First-principles data

Q: What does DFT (r2SCAN) give for SrNiAg (space group #11) (remark: the magnetic order is undecided)?
A: The net magnetic moment μ is 0.20 μ_B/atom.

Q: What does DFT (r2SCAN) give for aluminium trifluoride (space group #84)?
A: The enthalpy of formation is -3.64 eV per atom.
As measured, AlF3 (R-3c) has a formation enthalpy of -1498 kJ/mol (single crystal).

Task: estimate the r2SCAN+U result for CaCuO2 (space group #63).
Answer: mean atomic volume 12.5 A^3/atom

Task: estimate the DFT (r2SCAN) result for Li2Ti5Se8 (space group #8).
Answer: computed VBM–CBM gap 0.00 eV

Q: What does DFT (r2SCAN) give for Y2MgPdO5 (space group #13)?
A: The density is 5.33 g/cm3, the signed distance to the hull of all other phases (positive above) is 99 meV/atom and the cohesive energy of the solid is 5.98 eV per atom.

Task: estimate the DFT (r2SCAN) result for Co2RhSi (space group #216).
Answer: mean atomic volume 11.7 A^3/atom

Task: estimate the r2SCAN+U result for CuMoF5 (space group #15).
Answer: computed VBM–CBM gap 1.10 eV

Q: What does r2SCAN+rVV10 give for CoTiW2S6 (space group #193)?
A: The mean atomic volume is 16.3 A^3/atom.